Simulation summary

formula; symmetry; system; method; remark; work function [eV]
MnP-type zirconium monotelluride(110); -; film thickness 8.3 Å; v2-sregTM; -; 3.89
CoGe2Nb(100); P4/nmm, No. 129; film thickness 5.5 Å; PBEsol; -; 4.60
Sr2AuBi; -; (110) film, about 8 Å thick, with Sb for the outermost Bi; PBEsol; doubtful; 3.09
Ca3PdZn8(100); C2/m, No. 12; film thickness 13.1 Å; EV93; -; 2.83
PdSnZr(010); Pnma, No. 62; film thickness 9.0 Å; PBEsol; -; 4.41
Ba4GeSi(11-20); R-3m, No. 166; film thickness 8.3 Å; PBEsol; -; 2.54
Cu3GeO4; -; thin (010)-oriented layer, thickness ≈ 11 Å, indices referred to the ordered cell, Se substituted for the outermost O; HSE12s; doubtful: this k-mesh is coarse for a metal; 5.26
LaTi2Ga4; -; (100) film, about 14 Å thick (on the ordered crystal's own axes), with Al for the outermost Ga; HSE06; -; 4.30
AlPRu2(100); Cmcm, No. 63; film thickness 7.7 Å; PBEsol; -; 4.36
AuFeLa3(010); C2/m, No. 12; film thickness 3.8 Å; r2SCAN; -; 2.28
Al2NiTi(110); P4/mmm, No. 123; film thickness 4.0 Å; HSE06; -; 4.34
AuNiSb(110); F-43m, No. 216; film thickness 8.5 Å; r2SCAN+rVV10; -; 4.84
Sc3Te4(001); C2/m, No. 12; film thickness 18.8 Å; EV93; -; 4.17
Ag4CuIn(110); P4/mmm, No. 123; film thickness 4.2 Å; r2SCAN+D3(BJ); -; 4.40
In3Ru; -; thin (100)-oriented layer, about 10 Å thick, with thallium in place of the outermost indium; r2SCAN; doubtful; 3.96
BaNiGe; -; (001) film, about 8 Å thick (on the ordered crystal's own axes); PBEsol; -; 4.05
AgCuZn2(100); I-4m2, No. 119; film thickness 3.7 Å; r2SCAN+SOC; -; 4.23
GeS4Se4Sn3; -; chlorine-on-sulfur substitution (site 3 of 4) in a sheet, sublattice concentration 1/12; PBEsol; doubtful; 5.35
Co2Si2W(100); I4/mmm, No. 139; film thickness 5.3 Å; PBEsol; -; 4.87
Co5Pt4; -; thin (110)-oriented layer, thickness ≈ 11 Å, indexed as {100} in the underlying cubic cell, Ni substituted for the outermost Co; HSE06; -; 4.84
Ni2SnSb; P-6m2; (11-20) surface, 3.9 Å film; HSE06; -; 4.65
Zr4CrZn3; P4/mmm; (110) surface, 11.6 Å film; LDA; -; 3.64
Hf2CrB6; P6/mmm; (10-10) surface, 18.4 Å film; PBEsol; -; 4.44
Mo2Nb2Zr(001); Cmcm, No. 63; film thickness 4.7 Å; BEEF-vdW; -; 4.43